DFT results

gas-phase dissociative ionization e⁻ + AsH2(NEt2) → AsH2 + NEt2⁺ (rearranged) + 2 e⁻; PBE0-D3(BJ)//ωB97X-D3(BJ) (remark: not checked against measurements); thermochemical reaction threshold ΔE(0 K) 7.28 eV
host O atom near the interface of a-SiO₂ on a-InGaZnO₄ (model 2), 2.9 Å into the amorphous SiO2 from interface 1, total charge +1, reaction: O-H → H on another O, sought towards the channel's middle; HSE06 + transition-state theory with a kT/h prefactor (remark: one path at one site in one model; may include a change elsewhere in the stack; more than one step, with one saddle converged; not checked against measurements); base-10 logarithm of the zero-point-corrected forward rate in s⁻¹ at 125 °C 5.6; base-10 logarithm of the zero-point-corrected forward rate in s⁻¹ at 400 °C 8.8; log10(k_reverse [s⁻¹]) at 125 °C, incl. ZPE -22.2; log10(k_reverse [s⁻¹]) at 400 °C, incl. ZPE -7.7
cubic zinc telluride, Zn-site Hf, atoms exchanged with reservoirs of the pure elements; rev-vdW-DF2 with HSE06 band edges (remark: not checked against measurements); defect formation energy at mid-gap 1.73 eV; equilibrium charge state for a mid-gap Fermi level 1 e
a-InGaZnO (In:Ga:Zn = 5:1:3), O atom (bonded to 3 In and 1 Zn; 2.36 Å from the defect) at an O vacancy (charge +2; the missing O was bonded to 4 In; nearest metals In at 2.2 Å, In at 2.4 Å, In at 2.4 Å, In at 2.4 Å and Zn at 3.6 Å); LAK on r2SCAN geometries (remark: such values missed their lab check; a learned potential made the glass; the sign means little, as η is near 1); nuclear quadrupole coupling constant C_Q of ¹⁷O 2.77 MHz
perovskite-type SrTiO₃/CaTiO₃ superlattice with (111) interfaces, 1 and 1 cation planes in turn, stress-free, space group Pmn21; r2SCAN+rVV10 (remark: not checked against measurements); effective number of neighbours coordinating calcium 8.3; maximum atomic displacement of Ca relative to its ideal position 0.19 Å; mean titanium–ligand distance 1.952 Å; min. Ti bond length 1.915 Å; effective number of neighbours coordinating titanium 5.9; maximum atomic displacement of Ti relative to its ideal position 0.06 Å
rutile TiO₂ supercell (12 formula units) containing 1 oxygen vacancy and 2 Nd substituting for Ti, minimum-energy configuration among those examined, no residual stress, sp. gr. P1, rutile parent-cell axes (a ≤ b); PBEsol on r2SCAN+rVV10 geometries (remark: this method missed its lab check; the rutile cell is partly reconstructed; the rutile cell can't hold a distortion that may lower it); high-frequency dielectric constant along a 6.15; relative permittivity at optical frequencies for E ∥ b 6.35; electronic (ion-clamped) permittivity along c 6.43
a free-standing (101) film of 6 cation layers cut from tetragonal (P42/nmc) HfO2, indexed on a 3.6 × 3.6 × 5.2 Å cell, bare, doped with 1 Ce for Hf per 45 Å² cell, dopants in the outermost cation layer; r2SCAN on r2SCAN+rVV10 geometries (remark: the same calculation in r2SCAN+rVV10 missed its lab check; the doped film is only metastable); segregation energy from the film's middle (negative if favorable) -1.199 eV per Ce
amorphous Al2O3 on bixbyite In2O3(001), In atom (bonded to 6 O at 2.13 to 2.22 Å; 6.2 Å into the bixbyite In2O3 from the interface) in a stack; DFT-HSE06 (remark: one small model of the interface); ground-state intrinsic atomic orbital charge q_IAO of In 1.22 e